H-terminated Si(111) (apart from the reaction site), band of the Si-H stretch of SiH bonded to three Si (2 modes per cell) at the reacting site after the step B2H6(g) → BH3* + BH3(g) (at two neighbouring top atoms (bare Si and bare Si)), 1.2 nm² cell; r2SCAN+rVV10 (remark: the product may have lower forms); mean length of the stretching bonds: 1.490 Å; Cartesian force constant between the bond's two atoms (along the bond): 16.3 eV/Å²
SiO2 on pseudomorphic Si0.75Ge0.25(001) with the in-plane lattice constant of Si, Si dangling bond (backed by two Si and one Ge, a centre of the Pb family) near the interface, 0.9 Å into the Si0.75Ge0.25 from interface 1, total charge 0, reaction: Si-H + NH3 → Si-NH2 + H2; HSE06 + transition-state theory with a kT/h prefactor (remark: one path at one site in one model; not checked against measurements); log10 of the zero-point-corrected forward rate per second (at 125 °C): -3.5; log10 of the zero-point-corrected forward rate per second (at 400 °C): 3.4; log10 of the zero-point-corrected reverse rate per second (at 125 °C): -3.4; log10 of the zero-point-corrected reverse rate per second (at 400 °C): 3.5
SiHI2* dissociation to SiI2* + H* over Si-precovered, Si-terminated Mo3Si(110) (11.8 adatoms/nm²), 1.35 nm² cell; rev-vdW-DF2 (remark: this method missed its lab check on clean surfaces' barriers); activation barrier from the adsorbed reactant: 0.71 eV; energy of the transition state less that on the clean surface, both relative to the gas: 0.95 eV
ZnGaInO4 (space group P2/m, monoclinic), technetium dopant on a gallium site, Ga and Zn ordered in rows, charge +1, spin 3/2, about Cs symmetry, nucleus: In with 6 O at 2.15 to 2.32 Å, 3.72 Å from the atom with the most spin; HSE06; quadrupole coupling eQVzz/h of ¹¹⁵In: 234 MHz; field-gradient asymmetry η: 0.51; net spin on the atom (in its Voronoi cell): 0.004 electrons; net s spin on the atom (in its PAW sphere): 0.001 electrons; net p spin on the atom (in its PAW sphere): 0.002 electrons; net d spin on the atom (in its PAW sphere): 0.001 electrons
amorphous indium gallium oxide with an atomic In:Ga ratio of 1:1, Ga atom (with a share of the trapped electrons; neighbours O at 1.91, 1.92 and 1.94 Å; nearest metal In at 2.69 Å; 1.72 Å from the defect) at an O vacancy holding one H (charge -1; as H on metal; the missing O was bonded to 3 In and 1 Ga; nearest metals In at 1.6 Å, Ga at 1.7 Å, In at 2.4 Å, In at 2.4 Å and Ga at 3.6 Å); r2SCAN (remark: a learned potential made the glass; metals trap two of the electrons, and in HSE06 such forms are almost never as stable as charge +1); gain of s electrons in the atom's sphere (relative to the same atom without the defect): 0.09
regular Si-Si bond with added H and F near the interface of nitrided SiO2 on Si(001), 1.2 Å into the Si from interface 1; HISS (remark: one site in one model; not checked against measurements); binding energy (positive if bound) relative to a free H atom and a free F atom (charge 0 before and after): 7.06 eV; binding energy (positive if bound) relative to a free H atom and a free F atom (Fermi level at the VBM of Si): 7.06 eV; binding energy (positive if bound) relative to a free H atom and a free F atom (Fermi level at mid-gap of Si): 7.06 eV; binding energy (positive if bound) relative to a free H atom and a free F atom (Fermi level at the CBM of Si): 7.06 eV
rearranged form of amorphous Si3N4 with F and NH, after adsorbing 3.4 HF per nm², removal of one surface atom as NH3(g), 1.16 nm² cell; HSE06//r2SCAN+rVV10 (remark: not checked against measurements; a rebuilt layer, which a real surface needn't reach; an upper bound; one patch of a glass that a learned potential made); removal energy (at the easiest site found, with any ligands taken from the surface): 0.61 eV
monolayer AlInS3 in the α-In2Se3 structure with atomic sequence S–Al–S–In–S from bottom to top, the polar form is the one with its fourfold metal below, in the reversed form with its fourfold metal above, on the polar form's lattice; HSE06 on r2SCAN+rVV10 geometries (remark: not checked against measurements); valence band maximum relative to the vacuum above (at K): -6.157 eV; conduction band minimum relative to the vacuum above (at Γ): -3.531 eV
polar orthorhombic (Pca21) ZrO2 with Sc on 12.5% of the cation sites and Mo on 6.25% of the cation sites, stress-free, one quasi-random Zr26Sc4Mo2O64 cell; PBEsol (remark: not checked against measurements); mean optical permittivity: 5.70
a shorted capacitor of polar (Pca21) Hf0.5Zr0.5O2 (001) between Ti-ended TiN(111) electrodes, 8 cation planes thick, ordered alloy, rock-salt TiN strained to fit the film, abrupt single-domain model, polarization counted from cubic fluorite, with Ru in place of the metal of the electrode's first plane at its top interface, polarized toward the top interface, planes counted from the interface that the polarization points away from; r2SCAN+rVV10 (remark: not checked against measurements); mean cation Bader charge in cation plane 1: 2.26 e; mean cation Bader charge in cation plane 2: 2.66 e; mean cation Bader charge in cation plane 3: 2.66 e; mean cation Bader charge in cation plane 4: 2.67 e; mean cation Bader charge in cation plane 5: 2.67 e; mean cation Bader charge in cation plane 6: 2.67 e
one Re atom on free-standing single-layer 1H-MoS2 with a lone substitutional Nb on one Mo position; r2SCAN+rVV10 (remark: this method missed its lab check); energy relative to the free atom (at the transition state for passing through): -0.82 eV; energy relative to bulk Re (at the transition state for passing through): 7.14 eV; energy relative to an adatom on the pristine sheet (at the transition state for passing through): 0.88 eV
hydroxylated anatase TiO2(001) surface (4.7 terminal OH/nm²), N atom (bonded to 2 C, and to Ti of the surface) of intact adsorbed imidazole, coverage 0.78 per nm²; r2SCAN ΔSCF on r2SCAN+rVV10 geometries (remark: the real surface's full reconstruction is left out); core-level N 1s binding energy (from the vacuum level of the adsorbate-free surface, calibrated to one measured line): 405.00 eV
one additional C atom incorporated in an amorphous Ta2N matrix, in one cell, at the highest saddle of the easiest endless path, with nearby atoms Ta 2.01, Ta 2.02, Ta 2.21, Ta 2.25, Ta 2.51 Å away, without zero-point energy; RPBE on rescaled r2SCAN geometries (remark: not checked against measurements; a most stable site has a host atom moved to another place, and a lower one may have been missed; for H in metallic glasses such barriers are mostly above the measured ones; a learned potential made the glass); activation energy of diffusion: 2.59 eV
InP(110) (clean surface), surface In atom (bonded to 3 P, and to N of the adsorbate; 0.3 Å below the adsorbate-free surface's top heavy atom) beside intact adsorbed SiMe2(NMe2)2, coverage 0.68 per nm²; r2SCAN on r2SCAN+rVV10 geometries; Bader charge of In (ground state): 1.00 e; Bader charge of In (with the core hole, counting its charge): 1.16 e
amorphous Ga2O3, Ga atom (neighbours O at 1.83, 1.85, 1.86, 1.93 and 2.31 Å; nearest metal Ga at 2.94 Å; 1.93 Å from the defect) at an O vacancy (charge +2; the missing O was bonded to 3 Ga; nearest metals Ga at 1.9 Å, Ga at 2.2 Å, Ga at 2.9 Å, Ga at 3.0 Å and Ga at 3.2 Å); r2SCAN (remark: not checked against measurements; a learned potential made the glass; includes a lasting rearrangement of the glass; without the cell's charged background, about 0.2 eV higher per unit of positive charge; with the core hole its sign may differ); initial-state Ga 1s binding-energy shift (relative to its element's mean in the defect-free film): 0.49 eV; initial-state Ga 1s binding-energy shift (relative to the same atom without the defect): 0.65 eV
bare Mo(110), Co atom (bonded to 3 C and N, and to 3 Mo of the surface) of intact adsorbed Co(CO)3(NO), coverage 0.89 per nm²; r2SCAN on r2SCAN+rVV10 geometries; Bader charge of Co (ground state): 0.53 e; Bader charge of Co (with the core hole, counting its charge): 0.38 e; adsorbate's gain of Bader electrons with the core hole (which overstates the charge transfer): 0.95